{"formula": "InPd2Zr", "sg": "No. 194", "xc": "GAM", "E_form [eV atom⁻¹]": -0.44}
{"formula": "HfMg6O8", "sg": "No. 225", "xc": "DFT (LDA)", "remark": "doubtful: it includes the strain energy of another functional's geometry", "E_form [eV atom⁻¹]": -3.09}
{"formula": "B3 AlSb", "xc": "DFT-HSE06", "remark": "doubtful: it includes the strain energy of another functional's geometry", "E_form [eV atom⁻¹]": -0.29, "measured": "formation enthalpy -50.2 kJ/mol (zincblende, 300 K)"}
{"formula": "Mn5As", "sg": "Cmmm", "xc": "rev-vdW-DF2", "remark": "doubtful: it includes the strain energy of another functional's geometry", "E_form [eV atom⁻¹]": -0.07}
{"formula": "SnNiPtSc", "sg": "No. 216", "xc": "RPA@r2SCAN", "E_form [eV atom⁻¹]": -0.78}
{"formula": "Mg2Ge", "sg": "P-62m", "xc": "DFT-PBEsol", "E_form [eV atom⁻¹]": -0.24, "measured": "Mg2Ge (Fm-3m): formation enthalpy -115 kJ/mol, or -0.3973 eV/atom (298 K, derived from thermodynamic data)"}
{"formula": "Ga2InZnSr", "sg": "No. 44", "xc": "DFT-r2SCAN", "E_form [eV atom⁻¹]": -0.43}
{"formula": "SnLiAs", "sg": "No. 166", "xc": "MACE-MPA-0 (machine-learned potential)", "remark": "doubtful: it includes the strain energy of another functional's geometry", "E_form [eV atom⁻¹]": -0.37}
{"formula": "CuGaOS", "sg": "No. 166", "xc": "DFT-HSE06", "remark": "doubtful: it includes the strain energy of another functional's geometry", "E_form [eV atom⁻¹]": -0.75}
{"formula": "CdZnMg2Te4", "sg": "No. 82", "xc": "DFT-PBEsol", "E_form [eV atom⁻¹]": -0.60}
{"formula": "BeMgCd4Se5Te", "sg": "No. 8", "xc": "AM05", "remark": "doubtful: it includes the strain energy of another functional's geometry", "E_form [eV atom⁻¹]": -0.60}
{"formula": "In3PdNi2Ca6", "sg": "No. 65", "xc": "DFT-r2SCAN", "E_form [eV atom⁻¹]": -0.33}
{"formula": "Al5Ir", "sg": "No. 47", "xc": "DFT-HSE06", "remark": "doubtful: it includes the strain energy of another functional's geometry", "E_form [eV atom⁻¹]": -0.38}
{"formula": "Ga3InP2Sb2", "sg": "No. 5", "xc": "PBEsol+D3(BJ)", "remark": "doubtful: it includes the strain energy of another functional's geometry", "E_form [eV atom⁻¹]": -0.15}
{"formula": "Ta3MgB8", "sg": "No. 191", "xc": "DFT-PBEsol", "E_form [eV atom⁻¹]": -0.61}
{"formula": "InYH6", "sg": "No. 166", "xc": "PET-MAD-S 1.6 (machine-learned potential)", "E_form [eV atom⁻¹]": 0.11}